Calculated properties

[PBE0] α-quartz SiO2, Sn_Si–N_O complex: binding energy (positive if they attract) (N_O(0) + Sn_Si(0) → N_O–Sn_Si(0)) = 0.31 eV
[DFT (r2SCAN)] monoclinic HfO2 (P21/c, monoclinic), F_i–S_O complex (remark: S_O–F_i(+3) can rearrange into a lower defect; S_O–F_i can rearrange into a lower defect; the host may rearrange around S_O–F_i(+3); F_i can rearrange into a lower defect): binding energy (positive if they attract) (S_O(+4) + F_i(-1) → S_O–F_i(+3)) = 2.25 eV
[hybrid DFT (HSE06)] α-Al2O3 (R-3c, rhombohedral), Zn_Al–Y_Al complex: binding energy (positive if they attract) (Y_Al(+1) + Zn_Al(+1) → Y_Al–Zn_Al(+2)) = 0.13 eV, binding energy (positive if they attract) (Y_Al(0) + Zn_Al(+1) → Y_Al–Zn_Al(+1)) = 0.43 eV, binding energy (positive if they attract) (Y_Al(0) + Zn_Al(0) → Y_Al–Zn_Al(0)) = 0.32 eV, binding energy (positive if they attract) (Y_Al(0) + Zn_Al(-1) → Y_Al–Zn_Al(-1)) = 0.08 eV
[DFT (r2SCAN)] monoclinic ZrO2 (P21/c, monoclinic), N_O–Hf_Zr complex: binding energy (positive if they attract) (Hf_Zr(0) + N_O(+4) → Hf_Zr–N_O(+4)) = 0.01 eV, binding energy (positive if they attract) (Hf_Zr(0) + N_O(+2) → Hf_Zr–N_O(+2)) = 0.05 eV, binding energy (positive if they attract) (Hf_Zr(0) + N_O(-1) → Hf_Zr–N_O(-1)) = 0.00 eV
[hybrid DFT (HSE06)] 4H-SiC, S_C–B_Si complex: binding energy (positive if they attract) (B_Si(-1) + S_C(+2) → B_Si–S_C(+1)) = 2.20 eV, binding energy (positive if they attract) (B_Si(-1) + S_C(+1) → B_Si–S_C(0)) = 1.72 eV